Simulation summary

Calculations on tetragonal ZnMnSn (#129) (at the lattice parameters of MgMnSn) with DFT (PBEsol) yield a near-Fermi-level density of states (DOS, window half-width ≈ 0.2 eV) of 0.715 states/eV per atom, a spin polarisation of the electronic states near the Fermi level of -23.03 % and a maximum site-projected spin moment of 2.762 μ_B.